| formula | space group | theory | second-order elastic constant C44 [GPa] | Hill-averaged Poisson ratio | polycrystalline longitudinal sound velocity [km/s] | transverse elastic wave velocity in the polycrystal [km/s] | Debye temperature from elastic constants [K] |
|---|---|---|---|---|---|---|---|
| Cu8SF6 | R-3, No. 148 | PET-MAD-S 1.6 (machine-learned potential) | 32.20 | 0.375 | 3.967 | 1.772 | 254.1 |